optB86b-vdW predicts that a (0 0 1) slab of bct tin (I4/mmm) (21.9 Å film) (remark: doubtful: it includes the strain energy of another functional's geometry) has a surface energy of 0.58 J/m2. Measurements on Sn (I41/amd) find a mean surface energy of 0.685 J/m² (solid-vapour, at the melting point).
HISS predicts that the (100) surface of BeGeN2 (Pna21) (10.3 Å film) (remark: doubtful: it includes the strain energy of another functional's geometry) has a surface energy of 2.32 J/m2.
DFT (PBEsol) gives a (0 1 0) slab of intermetallic Pd2Cu2Sn (C2/m) (8.0 Å film) a surface energy of 1.46 J/m2.
r2SCAN+D4 gives the (110) surface of Bi3Te2Se2 (C2/m) (8.3 Å film) (remark: doubtful: it includes the strain energy of another functional's geometry) a surface energy of 0.34 J/m2.
r2SCAN+D3(BJ) predicts that the (100) surface of SrNbIr (P4/nmm) (4.5 Å film) has a surface energy of 1.45 J/m2.
DFT (r2SCAN) predicts that a (10-11) slab of intermetallic Ta6Co7 (R-3m) (8.2 Å film) has a surface energy of 3.29 J/m2.
PET-OMAD-S (machine-learned potential) predicts that a (11-20) slab of In3GaPAs3 (P3m1) (4.2 Å film) has a surface energy of 0.48 J/m2.
DFT (PBEsol) predicts that a (11-20) slab of strontium gold arsenide SrAuAs (P6_3/mmc) (11.1 Å film) has a surface energy of 0.88 J/m2.
DFT (r2SCAN) gives a (11-20) slab of BaVAsO6 (P312) (10.0 Å film) (remark: doubtful: the cell isn't fully relaxed) a surface energy of 0.28 J/m2.
hybrid DFT (HSE06) predicts that a (1 1 0) slab of intermetallic Pt3Cu2 (P4/m) (17.2 Å film) (remark: doubtful: it includes the strain energy of another functional's geometry) has a surface energy of 1.92 J/m2.
WC gives the (010) surface of CdTe (Pbca) (18.4 Å film) (remark: doubtful: it includes the strain energy of another functional's geometry) a surface energy of 0.16 J/m2.
PET-OMAD-S (machine-learned potential) gives a (1 0 0) slab of intermetallic Co5NiAl6 (P2/m) (12.0 Å film) a surface energy of 2.17 J/m2.
MS0 gives the (010) surface of BaV2O6 (C2/m) (3.7 Å film) (remark: doubtful: it includes the strain energy of another functional's geometry) a surface energy of 0.30 J/m2.
vdW-DF3-opt2 gives a (1 0 0) slab of potassium lithium zinc telluride KLiZnTe2 (I-4m2) (17.3 Å film) (remark: doubtful: it includes the strain energy of another functional's geometry) a surface energy of 0.47 J/m2.
MACE-MPA-0 (machine-learned potential) gives a (10-11) slab of intermetallic RuNi2Cu2 (R-3m) (4.4 Å film) a surface energy of 1.89 J/m2.
EAM (force field) gives a (1 1 0) slab of intermetallic Au8Ag (I4/mmm) (6.1 Å film) a surface energy of 1.10 J/m2.
DFT-LDA gives the (101) surface of BaY2O2 (I4/mmm) (7.7 Å film) a surface energy of 0.94 J/m2.
PET-MAD-S 1.6 (machine-learned potential) predicts that a (0 0 1) slab of calcium palladium antimonide Ca2Pd6Sb (C2/m) (12.1 Å film) has a surface energy of 1.09 J/m2.
r2SCAN+rVV10 predicts that the (100) surface of SrPdAl3 (I4mm) (8.7 Å film) has a surface energy of 1.21 J/m2.
r2SCAN+D3(BJ)-ATM gives a (0 1 0) slab of In2Ga3P2Sb3 (Cm) (4.2 Å film) a surface energy of 0.53 J/m2.
PBEsol+D3 gives a (1 1 0) slab of sodium aluminum selenide NaAlSe2 (I-42d) (11.7 Å film) (remark: doubtful: it includes the strain energy of another functional's geometry) a surface energy of 0.65 J/m2.
DFT (PBEsol) gives the (10-11) surface of Cu7Al6 (R-3m) (12.4 Å film) a surface energy of 1.38 J/m2.
DFT (PBEsol) gives the (110) surface of cubic Cs2NaAlF6 (Fm-3m) (12.1 Å film) a surface energy of 0.38 J/m2.
PET-OMat-S (machine-learned potential) predicts that a (1 1 0) slab of intermetallic LaScAl2 (P4/mmm) (7.5 Å film) has a surface energy of 0.99 J/m2.